Task: estimate the MACE-MPA-0 (machine-learned potential) result for Au9Nb2V in P-3m1.
Answer: average volume per atom 18 Å3/atom

Task: estimate the HSE06 hybrid DFT result for PbSi5Sn2 in P-42m (-1.5% uniaxial strain along [001]).
Answer: calculated minimum direct band gap 0.405 eV, energy relative to the unstrained structure 1.537 meV per atom and σ (uniaxial, tension positive) -1.256 GPa

Q: What does HSE06+D3(BJ) give for MoNbS3Se in P3m1?
A: The lowest Γ-point phonon frequency excluding acoustic modes (imaginary reported as negative) is 34.39 cm⁻¹.

Q: What does r2SCAN meta-GGA give for Au5Pt in P4/mmm (remark: without LO-TO splitting)?
A: The top zone-centre optical mode is 157 cm⁻¹.